## HfZrO4 (space group Pc), Mg on Hf's site next to interstitial H, polar orthorhombic phase, Hf and Zr in alternate (001) planes, charge 0, spin 1/2, about C1 symmetry, nucleus: O with 1 Mg at 2.10 Å, 1 Hf at 2.27 Å and 1 Zr at 2.27 Å, with the most spin
HSE06 results
remark: this charge is never the stable one
atomic p spin population ρ_p (PAW sphere): 0.679 electrons